DFT-PBEsol run on monoclinic Cu2NbSn4Zr [Cm, no. 8] finished: average DOS within approximately ±0.4 eV of the Fermi level = 0.336 states/eV per atom
HSE06+D3(BJ) run on triclinic C20H19NO4 [P-1, no. 2] (remark: doubtful) finished: harmonic mean of the directional hole effective masses = 4.344 m_e
r2SCAN+rVV10 run on Ru4Co2MnNi [Amm2] finished: average DOS within approximately ±0.2 eV of the Fermi level = 1.109 states/eV per atom, spin polarization ratio near the Fermi energy = -3.30 %, largest atomic spin magnetic moment = 3.184 Bohr magnetons
vdW-DF-C09 run on trigonal PtSe2TaTe2 [P-3m1, no. 164] finished: average DOS within approximately ±0.2 eV of the Fermi level = 0.474 states/eV per atom, polycrystalline shear modulus in the Voigt-Reuss-Hill approximation = 31.12 GPa, Young's modulus (Voigt–Reuss–Hill average) = 77.73 GPa, C11 = 137.1 GPa, C12 = 40.67 GPa, C13 = 32.84 GPa